formula  space group  system  theory  remark  result
Bi2AlGaO6  R3  -  B3LYP  -  calculated direct band gap 4.843 eV
HfMo2N3  Immm, no. 71  -  DFT-LDA  doubtful: it includes the strain energy of another functional's geometry  formation enthalpy -1.09 eV/atom
HgZnS2  P3m1, no. 156  under uniaxial strain of +2% in the [11-20] direction, other dimensions fixed  GGA-PBE  -  strain energy 2.048 meV/atom; uniaxial stress (+ tensile, − compressive) 1.542 GPa
PdCoB2  I-4m2  -  DFT-LDA  -  electronic density of states near the Fermi level (within about 0.2 eV) 0.286 states/eV per atom